Computed values

| formula | case | functional | remark | result |
|---|---|---|---|---|
| HCl* → Cl* + H* on Si-terminated IrSi(011) (b < a < c setting) with 10.2 P/nm² preadsorbed | 1.57 nm² surface supercell | rev-vdW-DF2 | this method missed its lab check on clean surfaces' barriers; the surface itself rearranges | activation energy (E$_a$) relative to the adsorbed reactant state 0.52 eV; transition-state energy referenced to the vapor-phase reactant 0.26 eV; ΔE$_{TS}$ relative to the clean surface (gas-phase reference for both) 0.52 eV |
| reaction Rh(hfac)(CO)2* → Rh(hfac)(CO)* + CO* on Rh(111) precovered with 5.7 CO per nm² | 1.57 nm² cell, hfac: hexafluoroacetylacetonate | r²SCAN+rVV10//rev-vdW-DF2 | the same calculation in rev-vdW-DF2 missed its lab check on clean surfaces' barriers; the slab's lower magnetic state isn't used | activation energy (E$_a$) relative to the adsorbed reactant state 0.38 eV; transition-state energy referenced to the vapor-phase reactant -3.14 eV; ΔE$_{TS}$ relative to the clean surface (gas-phase reference for both) 0.68 eV |
| bond-breaking step that turns adsorbed CHCCHCHCHC into adsorbed CCHCHCHCC plus hydrogen adatom on Al/Ru-terminated RuAl(110) | - | optB88-vdW//rev-vdW-DF2 | the same calculation in rev-vdW-DF2 missed its lab check | activation energy (E$_a$) relative to the adsorbed reactant state 0.93 eV |
| the reaction SiBrCl* → SiBr* + Cl* on Si-terminated Mo5Si3(110) | - | RPBE//rev-vdW-DF2 | - | activation energy (E$_a$) relative to the adsorbed reactant state 0.85 eV |
| the reaction Al(CH2CHCH2)Cl* → Al(CH2CHCH2)* + Cl* on Al-terminated Ni2Al3(10-11) | - | optB88-vdW//rev-vdW-DF2 | the same calculation in rev-vdW-DF2 missed its lab check | activation energy (E$_a$) relative to the adsorbed reactant state 0.22 eV |
| the reaction Hf(N(CH3)2)(Cp)* → Hf(Cp)* + N(CH3)2* on Hf/N-terminated HfN(100) | - | optB88-vdW//rev-vdW-DF2 | the same calculation in rev-vdW-DF2 missed its lab check | activation energy (E$_a$) relative to the adsorbed reactant state 1.63 eV |
| surface reaction MoF$_6$_ads → MoF$_5$_ads + F_ads on Mo(110) with 23.2 × 10¹⁴ cm⁻² of preadsorbed B | 1.12 nm² surface supercell | r²SCAN+rVV10//rev-vdW-DF2 | the same calculation in rev-vdW-DF2 missed its lab check on clean surfaces' barriers; only an estimate, as no saddle converged | activation energy (E$_a$) relative to the adsorbed reactant state 0.18 eV |
| loss of one H atom from adsorbed CH$_3$CH(CH$_3$)NCH$_2$ to the surface, forming CH$_3$CH(CH$_3$)NCH* and H*, on Al-terminated NiAl(100) | - | rev-vdW-DF2 | this method missed its lab check | activation energy (E$_a$) relative to the adsorbed reactant state 0.65 eV; transition-state energy referenced to the vapor-phase reactant -2.10 eV |
| reaction AlH3(N(CH3)3)* → AlH3* + N(CH3)3* on Ir(111) precovered with 1.9 hfac per nm² | 1.61 nm² cell, hfac: hexafluoroacetylacetonate | RPBE//rev-vdW-DF2 | it may split as it lands; the barrier may be too high, as the path starts above the reactants' lowest state; only an estimate, as no saddle converged; further bonds break past the saddle | activation energy (E$_a$) relative to the adsorbed reactant state 2.46 eV |
| reaction AlH2(N(CH3)3)* → AlH2* + N(CH3)3* on Al/Cu-terminated η2-CuAl(001) (axes b < c < a) | - | RPBE//rev-vdW-DF2 | - | activation energy (E$_a$) relative to the adsorbed reactant state 0.70 eV |
| reaction C2* → 2 C* on Al/Co-terminated CoAl(110) precovered with 14.3 Al per nm² | 0.91 nm² surface supercell | rev-vdW-DF2 | this method missed its lab check on clean surfaces' barriers; an adsorbed state may be short-lived; the barrier may be too high, as the path starts above the reactants' lowest state; the surface itself rearranges | activation energy (E$_a$) relative to the adsorbed reactant state 1.00 eV |
| elementary step Rh(CH$_2$CHCH$_2$)(CO)$_2$* → Rh(CH$_2$CHCH)(CO)$_2$* + H* on RhAl(110) (Al/Rh termination, C$_2$H$_5$ precoverage 4.0 nm⁻²) | 1.01 nm² surface supercell | optB88-vdW//rev-vdW-DF2 | the same calculation in rev-vdW-DF2 missed its lab check on clean surfaces' barriers; the layer rearranges into a higher form than its reference, and a lower one may exist; the barrier may be too high, as the path starts above the reactants' lowest state | activation energy (E$_a$) relative to the adsorbed reactant state 1.61 eV |
| reaction Ru(C6H6)(tmm)* → Ru(CH2C(CH)CH2)(C6H6)* + H* on Ru(0001) precovered with 10.1 O per nm² | 1.59 nm² cell, tmm: trimethylenemethane | rev-vdW-DF2 | this method missed its lab check on clean surfaces' barriers | activation energy (E$_a$) relative to the adsorbed reactant state 1.09 eV; ΔE$_{TS}$ relative to the clean surface (gas-phase reference for both) 1.15 eV |
| Co(CO)$_3$(NO)(a) → Co(CO)$_3$(a) + NO(a) on Si-terminated CoSi$_2$(111) with 5.4 adsorbed CH$_3$ per nm² | 1.12 nm² surface supercell | rev-vdW-DF2 | this method missed its lab check on clean surfaces' barriers; the surface itself rearranges | activation energy (E$_a$) relative to the adsorbed reactant state 0.39 eV |
| reaction Pt(CH3)3(Cp)* → Pt(cyclo[CCHCHCHCH])(CH3)3* + H* on Si-terminated PtSi(011) (axes b < a < c) precovered with 3.8 N(CH3)2 per nm² | 1.58 nm² surface supercell | rev-vdW-DF2 | this method missed its lab check on clean surfaces' barriers | activation energy (E$_a$) relative to the adsorbed reactant state 1.03 eV; transition-state energy referenced to the vapor-phase reactant 0.52 eV |
| surface reaction Al(C$_2$H$_5$)Cl* → Al(C$_2$H$_5$)* + Cl* on aluminum-terminated D023-ZrAl$_3$(110) | - | r²SCAN+rVV10//rev-vdW-DF2 | the same calculation in rev-vdW-DF2 missed its lab check | activation energy (E$_a$) relative to the adsorbed reactant state 0.16 eV |
| reaction Mo((CH3)3CN)2(N(CH3)2)2* → Mo(CH3C(CH2)(CH3)N)((CH3)3CN)(N(CH3)2)2* + H* on Si-terminated tetragonal MoSi2(112) precovered with 2.4 N(CH3)2 per nm² | 1.65 nm² surface supercell | RPBE//rev-vdW-DF2 | the layer rearranges into a higher form than its reference, and a lower one may exist; the reactant is unbound in this method, so this means little | activation energy (E$_a$) relative to the adsorbed reactant state 2.14 eV |
| the reaction Si(CH3)3(OCH(CH2N(CH3)2)(CH3))* → Si(CH3)2(OCH(CH2N(CH3)2)(CH3))* + CH3* on Cu(111) | - | RPBE//rev-vdW-DF2 | the reactant is unbound in this method, so this means little | activation energy (E$_a$) relative to the adsorbed reactant state 2.61 eV |
| the reaction SiH3N(CH3)2* → SiH2N(CH3)2* + H* on Si-terminated NbSi2(10-12) precovered with 6.5 Br per nm² | 1.53 nm² cell | r²SCAN+rVV10//rev-vdW-DF2 | the same calculation in rev-vdW-DF2 missed its lab check on clean surfaces' barriers; the surface itself rearranges; the layer rearranges into a higher form than its reference, and a lower one may exist; getting through the layer probably has a higher barrier | activation energy (E$_a$) relative to the adsorbed reactant state 0.52 eV; transition-state energy referenced to the vapor-phase reactant 0.11 eV |
| reaction RhCl(CO)2* → RhCl(CO)* + CO* on Si-terminated MnP-type RhSi(011) (axes b < a < c) precovered with 12.6 H per nm² | 1.58 nm² surface supercell | rev-vdW-DF2 | this method missed its lab check on clean surfaces' barriers; the layer rearranges into a higher form than its reference, and a lower one may exist; it may split as it lands; the barrier may be too high, as the path starts above the reactants' lowest state; the saddle has no imaginary mode on a rigid slab | activation energy (E$_a$) relative to the adsorbed reactant state 1.35 eV |
| reaction Ti(N(CH3)2)2Cl2* → Ti(CH3NCH2)(N(CH3)2)Cl2* + H* on Si-terminated C54-TiSi2(111) precovered with 3.7 N(CH3)2 per nm² | 1.36 nm² surface supercell | rev-vdW-DF2 | this method missed its lab check on clean surfaces' barriers | activation energy (E$_a$) relative to the adsorbed reactant state 1.61 eV; transition-state energy referenced to the vapor-phase reactant 1.13 eV |
| reaction Ti(N(CH3)2)2Cl2* → Ti(N(CH3)2)Cl2* + N(CH3)2* on Al-terminated Al3Ti(110) precovered with 7.1 CH3 per nm² | 1.4 nm² surface supercell | optB88-vdW//rev-vdW-DF2 | the same calculation in rev-vdW-DF2 missed its lab check on clean surfaces' barriers; an adsorbed state may be short-lived; the layer has a lower arrangement that the search missed; the layer rearranges into a higher form than its reference, and a lower one may exist; the search may have missed a lower arrangement of the layer; the layer is metastable; only an estimate, as no saddle converged | activation energy (E$_a$) relative to the adsorbed reactant state 3.17 eV |
| the reaction SiH3N(CH3)2* → SiH2N(CH3)2* + H* on Ni/Si-terminated NiSi(111) precovered with 1.9 acac per nm² | 1.54 nm² cell, acac: acetylacetonate | rev-vdW-DF2 | this method missed its lab check on clean surfaces' barriers; an adsorbed state may be short-lived; the saddle has no imaginary mode on a rigid slab | activation energy (E$_a$) relative to the adsorbed reactant state 0.35 eV |
| Mo(PF$_3$)$_5$* → Mo(PF$_3$)$_4$* + PF$_3$* on the Mo/N-terminated β-Mo$_2$N(001) surface | - | r²SCAN+rVV10//rev-vdW-DF2 | the same calculation in rev-vdW-DF2 missed its lab check; the path may rise further; a lower path, on which other bonds change too, may exist; only an estimate, as no saddle converged | activation energy (E$_a$) relative to the adsorbed reactant state 0.52 eV |